DFT results

HSE06 on r²SCAN geometries gives an O atom (bonded to 2 Ga and 1 Zn at 1.81 to 1.99 Å) in low-density a-InGaZnO₄ (ρ = 5.24 g/cm³) (undefected host, quenched structure no. 4) (remark: such values missed their lab check; a learned potential made the glass) a ¹⁷O NMR quadrupolar coupling parameter C_Q of 5.13 MHz.